With r2SCAN ΔSCF, we obtain for the B_N-Be_B complex in h-BN (at the measured lattice, charge +3, atom: B with 3 N at 1.50 to 1.54 Å and 1 Be at 2.00 Å, part of the defect) (remark: such values missed their lab check, which had only other elements) an initial-state contribution to the B 1s core-level shift relative to the perfect crystal of 5.43 eV.